{"formula": "calcium molybdenum nitride CaMoN2", "sg": "#122", "xc": "PBE", "ΔHf [eV per atom]": -0.54}
{"formula": "cesium potassium bismuth chloride Cs2KBiCl6", "sg": "#14", "xc": "r²SCAN+rVV10", "mass per unit volume [g/cm³]": 3.49, "energy above the lowest-energy combination of other phases [meV per atom]": 7, "cohesion energy [eV per atom]": 3.24}
{"formula": "potassium silver sulfide KAgS", "sg": "#63", "xc": "r²SCAN", "net magnetization [μB per atom]": 0.00}
{"formula": "calcite-type AlBO3", "xc": "diffusion Monte Carlo on cohesion (with LDA's fixed nodes)", "E_coh (DMC) [eV per atom]": 6.60}